{"compound": "orthorhombic HfAg₂GeO₅", "space_group": "Pnma, #62", "method": "r2SCAN+rVV10", "formation energy [eV/atom]": -1.96}
{"compound": "triclinic MoBiSbSe₅", "space_group": "P1, #1", "method": "r2SCAN+rVV10", "calculated band gap [eV]": 0.61}
{"compound": "trigonal In₂Ge", "space_group": "P-3, #147", "method": "r2SCAN", "volume [Å³/atom]": 25.5}
{"compound": "tetragonal V₂AlO₄", "space_group": "I4₁md, #109", "method": "r2SCANh", "calculated band gap [eV]": 1.09}
{"compound": "rhombohedral NbB₆", "space_group": "R-3m, #166", "method": "r2SCAN", "formation energy [eV/atom]": -0.27}
{"compound": "Ni3Pt2Cu3", "space_group": "R-3m", "method": "r2SCAN", "bulk modulus [GPa]": 205}
{"compound": "FeTiN2", "space_group": "R-3m", "system": "no spin", "method": "r2SCAN", "volume [Å³/atom]": 8.6}
{"compound": "VBi3", "space_group": "Pnma", "system": "(100) surface", "method": "r2SCAN+rVV10", "work function [eV]": 4.26}
{"compound": "triclinic RuBa₃P₃", "space_group": "P1, #1", "method": "r2SCAN", "formation energy [eV/atom]": -1.14}
{"compound": "B2 RuSi", "method": "r2SCAN", "volume [Å³/atom]": 12.4}
{"compound": "triclinic W₂S₅", "space_group": "P1, #1", "method": "r2SCAN+rVV10", "density [g/cm³]": 6.47, "energy above competing phases [meV/atom]": 14, "cohesive energy [eV/atom]": 5.37}
{"compound": "NaMgScWO6", "space_group": "P21", "method": "r2SCAN, at 300 K with vibrations", "volume at 300 K with vibrations by r2SCAN [Å³ per atom]": 10.94}
{"compound": "triclinic Zn₂Ag₂SiO₅", "space_group": "P1, #1", "method": "r2SCAN", "magnetic moment [μB/atom]": 0.00}
{"compound": "orthorhombic BaN₄", "space_group": "Fmmm, #69", "method": "r2SCAN", "volume [Å³/atom]": 18.1}
{"compound": "monoclinic Ti₄O₃N₂", "space_group": "C2, #5", "method": "r2SCAN", "density [g/cm³]": 4.88, "energy above competing phases [meV/atom]": 14, "cohesive energy [eV/atom]": 6.70, "states at Fermi level [per eV per atom]": 0.29}
{"compound": "tetragonal Sn₄Pd₁₅Y", "space_group": "P4/mmm, #123", "system": "(113)-oriented surface", "method": "r2SCAN", "surface energy [J/m2]": 1.41}